Computed values

Crystal, Theory, W-O distance in the transition state (breaking bond) [Å], Magnitude of the transition state's imaginary frequency (rigid slab) [cm-1], Net Bader charge on the adsorbate in the transition state [e], Zero-point correction to the forward barrier [eV]
O loss from WO(N(CH3)2)* on the W(110) facet giving W(N(CH3)2)* + O*, rev-vdW-DF2, 2.53, 253, -1.26, -0.03